First-principles data

Formula  Symmetry  Method  Resistivity ρ at 300 K [micro-ohm cm]
Sc2RuSi2  C2/m  r2SCAN  105